- S diffusion along the coincidence interface of Rh(111) with bcc Ta(110), 6:5 surface cells in registry, relative rotation 19.5°, tantalum strained by -0.4% and -2.4%: r2SCAN meta-GGA (remark: this method missed its lab check; an idealized interface; metastable, as the host can rebuild around the defect; the defect probably lies lower away from the interface) energy of the S interstitial/interstitialcy relative to the lowest-energy S configuration there 1.06 eV